Calculated properties

Compound; Theory; Remark; Reaction enthalpy at 298 K [eV]
the reaction MoO2F2(g) + CH3OH(g) → Mo(s) + CO2(g) + H2O(g) + 2 HF(g); ωB97M(2) with measured sublimation enthalpies; the same calculation in ωB97M-V missed its lab check; 0.22